## Ta$_{6}$Cr$_{5}$Ru in Immm, #71
DFT-r2SCAN results
average Bader charge of Ta: 0.48 e
average Bader charge of Cr: -0.26 e
average Bader charge of Ru: -1.60 e

## olivine MnFeSiO$_{4}$
r2SCAN+U results
average Bader charge of Mn: 1.57 e
average Bader charge of Fe: 1.48 e
average Bader charge of Si: 3.29 e
average Bader charge of O: -1.59 e

## V$_{2}$CrPt$_{8}$ in C2/m, #12
DFT-r2SCAN results
average Bader charge of V: 1.39 e
average Bader charge of Cr: 1.16 e
average Bader charge of Pt: -0.49 e

## YbBe13 in Fm-3c
DFT-r2SCAN results
average Bader charge of Yb: 1.39 e
average Bader charge of Be: -0.11 e